## pre-reactive complex for the protonolysis reaction ScCl₃ + CH₃SH → Sc(CH₃S)Cl₂ + HCl in the gas phase, S = 0
ωB97X-D3(BJ) results
S − S(separated reactants) at 298 K and 1 bar: -144.7 J/(mol K)
Hirshfeld partial charge summed over the first reactant's atoms: -0.34 e

## the reaction MoBr4* → MoBr3* + Br* on Mo(110) precovered with 10.7 H per nm², 1.12 nm² cell
RPBE//rev-vdW-DF2 results
remark: the clean surface's value is doubtful
E_TS(covered) − E_TS(clean), both relative to the gas phase: 1.91 eV

## Si-O bond breaking by HF₂⁻(aq) in SiO₂ modeled as a Si(OH)₂F-OSiH₃ cluster, no further explicit solvent waters, etchant at 1 M, associative pathway
B3LYP-D4/C-PCM results
remark: this method missed its lab check; with so few waters the barrier may be far off
Gibbs free energy at 25 °C of the upper point relative to the lower point (points taken from the ωB97M-V barrier): 52.9 kJ mol⁻¹

## non-crystalline HfO₂ carrying 6.7 OH per nm² of surface, Cl atom (in Cl4Ta; bonded to Ta; one of 2 alike) of the adsorbed product of the step O-H* + TaCl5 → O-TaCl4* + HCl, at a coverage of 0.84/nm²
PBEsol ΔSCF on r²SCAN+rVV10 geometries results
remark: not checked against measurements; one small patch, and a learned potential made the glass; the product may have lower forms
core-level Cl 2p3/2 binding-energy shift relative to Cl bonded to Ta in gaseous TaCl₅, a mean over 5 such atoms: -2.53 eV